First-principles data

[r2SCAN+rVV10] C26H30N8O6S2 (No. 2): hole mass (along a) = 13 m_e
[r2SCAN meta-GGA] MnCu3 (Pmmn): plasma frequency = 6.62 eV, rms Fermi velocity = 7.62 ×10⁵ m/s, resistivity times mean free path = 9.60 ×10⁻¹⁶ Ω m², lowest plasma frequency = 6.21 eV, highest plasma frequency = 7.19 eV, resistivity times mean free path along best axis = 8.46 ×10⁻¹⁶ Ω m²
[r2SCAN meta-GGA] barium yttrium fluoride (Ba13Y6F43) (No. 146): nearest neighbours (Y–F) = 2.25 Å, nearest neighbours (Ba–F) = 2.62 Å
[r2SCAN meta-GGA] thallium chromium sulfide (TlCr3S5) (No. 12): band centre from the valence band top (filled shells, S 3p) = -3.31 eV
[r2SCAN shifted to the HSE06 gap] BaSnNb2O8 (C2/m): refractive index at 589 nm (nearly perpendicular to the bc plane) = 1.82, refractive index at 589 nm (along b) = 1.83, refractive index at 589 nm (at 4° from c) = 1.90
[HSE06 hybrid DFT] C4H8K2N4NiO10 (No. 14): calculated band gap = 3.92 eV
[r2SCAN+rVV10] yttrium silver scandium sulfide (Y3Ag4ScS8) (No. 166): energy above hull = 38 meV/atom, cohesive energy = 4.91 eV/atom, density = 5.03 g/cm³
[r2SCAN meta-GGA] neodymium scandium rhodium oxide (Nd2ScRhO6) (No. 14): hole mass (along b) = 3.7 m_e, hole mass (at 6° from the normal to the ab plane) = 3.9 m_e, hole mass (at 6° from a) = 4.3 m_e
[r2SCAN meta-GGA] Fe-Rh-Ir compound FeRh2Ir (No. 139): resistivity times mean free path along worst axis = 20.3 ×10⁻¹⁶ Ω m²
[r2SCAN+rVV10] Na4Ca2GeAs4 (No. 9): mean Bader charge (Na) = 0.81 e, mean Bader charge (Ca) = 1.41 e, mean Bader charge (Ge) = 0.35 e, mean Bader charge (As) = -1.61 e
[r2SCAN meta-GGA] Ba-Al-Bi compound Ba5Al5Bi (No. 187): energy of formation = -0.52 eV per atom
[r2SCAN meta-GGA] zirconium zinc carbide (Zr6ZnC4) (No. 63): nearest neighbours (Zr–C) = 2.26 Å, nearest neighbours (Zr–Zn) = 2.71 Å
[r2SCAN+rVV10] manganese tin selenide (MnSn5Se6) (No. 12): volume = 25.8 Å³ per atom
[r2SCAN meta-GGA] Ho-Cu-Pb compound HoCuPb (No. 194): unscreened plasma energy of free electrons = 3.24 eV, least unscreened plasma energy over polarisations = 2.29 eV, lowest plasmon = 13.69 eV, plasmonic quality −ε1/ε2 at 633 nm = 0.26, sunlight absorbed by an opaque piece = 46 %, daylight through a 10 nm film = 32 %
[r2SCAN meta-GGA] Sr-Pd-Bi compound SrPd6Bi4 (No. 187): plasma frequency = 3.99 eV, rms Fermi velocity = 5.45 ×10⁵ m/s, resistivity times mean free path = 17.8 ×10⁻¹⁶ Ω m², lowest plasma frequency = 3.68 eV, highest plasma frequency = 4.53 eV, resistivity times mean free path along best axis = 14.5 ×10⁻¹⁶ Ω m²
[r2SCAN meta-GGA] yttrium sulfide (Y7S8) (No. 225): electrons per atom (filled shells, Y 4d) = 2.1, electrons per atom (filled shells, S 3p) = 4.7, band centre from the Fermi level (filled shells, S 3p) = -5.10 eV
[r2SCAN meta-GGA] La3NpO4Cl4 (P4mm): site moments (Np) = 3.40 μB
[r2SCAN+U shifted to the HSE06 gap] NiGaF6 (R-3): refractive index at long wavelengths = 1.62, electronic permittivity = 2.64, refractive index at 589 nm = 1.67, birefringence at long wavelengths = 0.014, birefringence at 589 nm = 0.018, Abbe number = 15
[r2SCAN meta-GGA] dysprosium platinum silicide (DyPt2Si2) (No. 139): unscreened plasma energy of free electrons = 5.25 eV, least unscreened plasma energy over polarisations = 4.82 eV, lowest plasmon = 15.77 eV, plasmonic quality −ε1/ε2 at 633 nm = 0.26, sunlight absorbed by an opaque piece = 41 %, daylight through a 10 nm film = 35 %
[r2SCAN meta-GGA] Pr-Zn-Sn compound Pr2Zn5Sn (No. 63): states at the Fermi level per eV per atom of its element (Pr 5d) = 0.90, states at the Fermi level per eV per atom of its element (Zn 3d) = 0.008, states at the Fermi level per eV per atom of its element (Sn 5s) = 0.008, states at the Fermi level per eV per atom of its element (Sn 5p) = 0.22
[r2SCAN meta-GGA] potassium yttrium actinium oxide (K4YAc3O8) (No. 166): electrons per atom (filled shells, K 3p) = 5.9, band centre from the valence band top (filled shells, K 3p) = -12.77 eV, electrons per atom (filled shells, Y 4d) = 1.2, band centre from the valence band top (filled shells, Y 4d) = -1.57 eV, electrons per atom (filled shells, Ac 6d) = 1.2, band centre from the valence band top (filled shells, Ac 6d) = -1.67 eV
[r2SCAN+U shifted to the HSE06 gap] magnesium manganite (MgMn2O4) (No. 4): refractive index at long wavelengths = 2.23, electronic permittivity = 4.99, refractive index at 589 nm = 2.37, birefringence at long wavelengths = 0.110, birefringence at 589 nm = 0.158, Abbe number = 9.6
[r2SCAN+rVV10 shifted to the HSE06 gap] C14H6AgN7O3 (No. 8): refractive index at long wavelengths = 1.82, electronic permittivity = 3.29, refractive index at 589 nm = 1.88, birefringence at long wavelengths = 0.285, birefringence at 589 nm = 0.313, Abbe number = 16
[r2SCAN+rVV10] yttrium bismuth selenide (Y5BiSe5) (No. 12): elastic constant (C44) = 25.5 GPa, elastic constant (C55) = 53.1 GPa, elastic constant (C66) = 25.8 GPa, elastic constant (C15) = -15.5 GPa, elastic constant (C25) = 0.7 GPa, elastic constant (C35) = 21.0 GPa
[r2SCAN meta-GGA] ZrFeAs (I4/mmm): field gradient Vzz (As) = 4.64 ×10²¹ V/m², field gradient's asymmetry (As) = 0.00, quadrupole coupling size (As) = 34.9 MHz, highest NQR line (As) = 17.5 MHz
[HSE06 hybrid DFT] CsPbAs (R3m): calculated least direct gap = 0.93 eV, calculated band gap with spin-orbit coupling = 0.49 eV, calculated least direct gap with spin-orbit coupling = 0.53 eV
[r2SCAN+rVV10] sodium cadmium scandium chloride (NaCd2ScCl8) (No. 10): nearest neighbours (Sc–Cl) = 2.47 Å, nearest neighbours (Cd–Cl) = 2.56 Å, nearest neighbours (Na–Cl) = 2.66 Å
[r2SCAN meta-GGA] Ni-Rh-Pt compound Ni4RhPt5 (No. 123): elastic constant (C11) = 395 GPa, elastic constant (C12) = 148 GPa, elastic constant (C13) = 190 GPa, elastic constant (C33) = 307 GPa, elastic constant (C44) = 139 GPa, elastic constant (C66) = 84.9 GPa
[r2SCAN+rVV10 shifted to the HSE06 gap] sodium lanthanum cerium telluride (Na3La2CeTe6) (No. 12): refractive index at 589 nm (perpendicular to the ab plane) = 2.47, refractive index at 589 nm (at 31° from a) = 2.63, refractive index at 589 nm (at 31° from b) = 2.63
[r2SCAN meta-GGA] Fe-Co compound Fe3Co (No. 63): shear modulus = 103 GPa, Young's modulus = 264 GPa, Poisson ratio = 0.28, density = 8.21 g/cm³, hydrostatic bulk modulus = 200 GPa, universal anisotropy index = 0.44
[r2SCAN+rVV10] potassium gallium phosphide (K6GaP5) (No. 59): volume = 28.6 Å³ per atom
[r2SCAN+rVV10] lanthanum iron antimonide (La3FeSb) (No. 221): mean Bader basin volume (La) = 25.2 Å³, mean Bader basin volume (Fe) = 17.6 Å³, mean Bader basin volume (Sb) = 46.7 Å³